First-principles data

RuTa2 (space group Fmmm) / MACE-MPA-0 (machine-learned potential) / single-crystal elastic constant C44 97.32 GPa / Poisson's ratio from the Hill-averaged bulk and shear moduli 0.369 / longitudinal wave velocity of the polycrystalline aggregate 4.954 km/s / polycrystalline transverse sound velocity 2.254 km/s / Debye temperature ΘD from the average sound velocity 296.6 K
Ag2HgGeTe4 (space group I-4) / PET-OMAD-S (machine-learned potential) / single-crystal elastic constant C44 18.19 GPa / Poisson's ratio from the Hill-averaged bulk and shear moduli 0.361 / longitudinal wave velocity of the polycrystalline aggregate 3.057 km/s / polycrystalline transverse sound velocity 1.425 km/s / Debye temperature ΘD from the average sound velocity 151.3 K
Ni2PtTi2 (space group P4/mbm) / PET-OMat-S (machine-learned potential) / single-crystal elastic constant C44 77.90 GPa / Poisson's ratio from the Hill-averaged bulk and shear moduli 0.323 / longitudinal wave velocity of the polycrystalline aggregate 5.307 km/s / polycrystalline transverse sound velocity 2.717 km/s / Debye temperature ΘD from the average sound velocity 379.0 K
Cr3Hf4C2N5 (space group R3m) / PET-OMat-S (machine-learned potential) / single-crystal elastic constant C44 75.61 GPa / Poisson's ratio from the Hill-averaged bulk and shear moduli 0.287
HfSe2 (space group R-3m) / r2SCAN+D3(BJ) / single-crystal elastic constant C44 4.47 GPa / Poisson's ratio from the Hill-averaged bulk and shear moduli 0.269
Ni5Pd4 (space group I4/mmm) / MEAM (force field) / single-crystal elastic constant C44 94.36 GPa / Poisson's ratio from the Hill-averaged bulk and shear moduli 0.339 / longitudinal wave velocity of the polycrystalline aggregate 5.186 km/s / polycrystalline transverse sound velocity 2.560 km/s / Debye temperature ΘD from the average sound velocity 365.4 K
Mg2AlSbO6 (space group R3) / SevenNet-l3i5+D3(BJ) (machine-learned potential) / single-crystal elastic constant C44 104.8 GPa / Γ-point frequency of the computational cell's topmost phonon branch 729.5 cm^-1 / Poisson's ratio from the Hill-averaged bulk and shear moduli 0.259 / longitudinal wave velocity of the polycrystalline aggregate 8.172 km/s / polycrystalline transverse sound velocity 4.658 km/s / Debye temperature ΘD from the average sound velocity 712.8 K
La4SrSe5 (space group I4/mmm) / PET-OMat-S (machine-learned potential) / single-crystal elastic constant C44 12.71 GPa / Poisson's ratio from the Hill-averaged bulk and shear moduli 0.312 / longitudinal wave velocity of the polycrystalline aggregate 4.010 km/s / polycrystalline transverse sound velocity 2.097 km/s / Debye temperature ΘD from the average sound velocity 227.7 K
SnInBaH (space group P3m1) / PET-OMat-S (machine-learned potential) / single-crystal elastic constant C44 24.77 GPa / Poisson's ratio from the Hill-averaged bulk and shear moduli 0.209
HgGaTeI (space group P3m1) / MACE-MPA-0+D3(BJ) (machine-learned potential) / single-crystal elastic constant C44 12.04 GPa / Poisson's ratio from the Hill-averaged bulk and shear moduli 0.273
AlAg6 (space group R-3) / MACE-MPA-0 (machine-learned potential) / single-crystal elastic constant C44 19.35 GPa / Poisson's ratio from the Hill-averaged bulk and shear moduli 0.381 / longitudinal wave velocity of the polycrystalline aggregate 3.479 km/s / polycrystalline transverse sound velocity 1.527 km/s / Debye temperature ΘD from the average sound velocity 197.4 K
GaCuPdBa (space group R3m) / MACE-MPA-0 (machine-learned potential) / single-crystal elastic constant C44 10.68 GPa / Poisson's ratio from the Hill-averaged bulk and shear moduli 0.312 / longitudinal wave velocity of the polycrystalline aggregate 3.265 km/s / polycrystalline transverse sound velocity 1.707 km/s / Debye temperature ΘD from the average sound velocity 196.9 K
ZnBaSe2 (space group P42/m) / MACE-MPA-0 (machine-learned potential) / single-crystal elastic constant C44 12.95 GPa / Poisson's ratio from the Hill-averaged bulk and shear moduli 0.298 / longitudinal wave velocity of the polycrystalline aggregate 3.111 km/s / polycrystalline transverse sound velocity 1.670 km/s / Debye temperature ΘD from the average sound velocity 166.8 K
Ru5TaTi4 (space group P4/mmm) / MACE-MPA-0 (machine-learned potential) / single-crystal elastic constant C44 75.48 GPa / Poisson's ratio from the Hill-averaged bulk and shear moduli 0.338 / longitudinal wave velocity of the polycrystalline aggregate 5.883 km/s / polycrystalline transverse sound velocity 2.913 km/s / Debye temperature ΘD from the average sound velocity 396.4 K
CoRuSc6 (space group I4/mmm) / r2SCAN (remark: doubtful) / single-crystal elastic constant C44 45.63 GPa / Poisson's ratio from the Hill-averaged bulk and shear moduli 0.277 / longitudinal wave velocity of the polycrystalline aggregate 5.404 km/s / polycrystalline transverse sound velocity 3.001 km/s / Debye temperature ΘD from the average sound velocity 362.1 K
Zr5S4 (space group I4/m) / MACE-MPA-0 (machine-learned potential) / single-crystal elastic constant C44 43.72 GPa / Γ-point frequency of the computational cell's topmost phonon branch 282.4 cm^-1 / Poisson's ratio from the Hill-averaged bulk and shear moduli 0.320 / longitudinal wave velocity of the polycrystalline aggregate 5.016 km/s / polycrystalline transverse sound velocity 2.581 km/s / Debye temperature ΘD from the average sound velocity 314.5 K
AlGaSrS4 (space group P4/nbm) / PET-OMat-S (machine-learned potential) / single-crystal elastic constant C44 18.13 GPa / Poisson's ratio from the Hill-averaged bulk and shear moduli 0.251 / longitudinal wave velocity of the polycrystalline aggregate 4.451 km/s / polycrystalline transverse sound velocity 2.568 km/s / Debye temperature ΘD from the average sound velocity 293.1 K
Ga2SiSe (space group I-42d) / r2SCAN / single-crystal elastic constant C44 47.63 GPa / Poisson's ratio from the Hill-averaged bulk and shear moduli 0.252 / longitudinal wave velocity of the polycrystalline aggregate 5.111 km/s / polycrystalline transverse sound velocity 2.942 km/s / Debye temperature ΘD from the average sound velocity 341.2 K / harmonic average of the effective mass of holes over crystal directions 0.203 mₑ
Al3CuRu2 (space group P4/mmm) / PET-MAD-S 1.6 (machine-learned potential) / single-crystal elastic constant C44 114.5 GPa / Poisson's ratio from the Hill-averaged bulk and shear moduli 0.247 / longitudinal wave velocity of the polycrystalline aggregate 6.449 km/s / polycrystalline transverse sound velocity 3.738 km/s / Debye temperature ΘD from the average sound velocity 523.3 K
ZnTi6As2 (space group P-62m) / MACE-MPA-0 (machine-learned potential) / single-crystal elastic constant C44 85.52 GPa / Poisson's ratio from the Hill-averaged bulk and shear moduli 0.330 / longitudinal wave velocity of the polycrystalline aggregate 6.399 km/s / polycrystalline transverse sound velocity 3.227 km/s / Debye temperature ΘD from the average sound velocity 425.9 K
Sr6Sn2O (space group P-3m1) / r2SCAN / single-crystal elastic constant C44 10.53 GPa / Poisson's ratio from the Hill-averaged bulk and shear moduli 0.249 / longitudinal wave velocity of the polycrystalline aggregate 3.572 km/s / polycrystalline transverse sound velocity 2.064 km/s / Debye temperature ΘD from the average sound velocity 214.8 K
CrMo8 (space group I4/mmm) / SevenNet-l3i5 (machine-learned potential) / single-crystal elastic constant C44 26.05 GPa / Poisson's ratio from the Hill-averaged bulk and shear moduli 0.434 / longitudinal wave velocity of the polycrystalline aggregate 5.648 km/s / polycrystalline transverse sound velocity 1.928 km/s / Debye temperature ΘD from the average sound velocity 261.9 K
ZnAuHf4N2 (space group P-6m2) / PET-MAD-S 1.6 (machine-learned potential) / single-crystal elastic constant C44 75.38 GPa / Poisson's ratio from the Hill-averaged bulk and shear moduli 0.268 / longitudinal wave velocity of the polycrystalline aggregate 4.381 km/s / polycrystalline transverse sound velocity 2.466 km/s / Debye temperature ΘD from the average sound velocity 326.9 K
InGeTe3 (space group P-31m) / PET-OMat-S+D3(BJ) (machine-learned potential) / single-crystal elastic constant C44 11.06 GPa / Poisson's ratio from the Hill-averaged bulk and shear moduli 0.248